Simulation summary

M-NbGdO$_4$ by r2SCAN, quasi-harmonic to first order → r2SCAN-calculated average linear thermal expansivity at T = 300 K 11.0 ppm/K, r2SCAN Grüneisen parameter γ at 300 K 1.76, (∂P/∂T)_V at 300 K (r2SCAN) 4.39 MPa/K, coefficient of thermal expansion α$_a$ in the a direction at 300 K calculated with r2SCAN 21.6 ppm/K, linear thermal expansion coefficient along the b axis at 300 K (r2SCAN) 13.0 ppm/K, axial thermal expansivity (1/c)(dc/dT) at 300 K from the r2SCAN meta-GGA -5.6 ppm/K
Ti$_3$Sc$_2$O$_9$ in Cc by Meep, on r2SCAN with the gap of HSE06 → efficiency of one zone of a flat lens at a wavelength of 365 nm 84 %
WTeSe in R3m by r2SCAN+rVV10 → incompressibility 46 GPa
Pd$_5$RbSb$_3$ in Cmcm by r²SCAN → electron velocity at the Fermi level 4.24 10⁵ m/s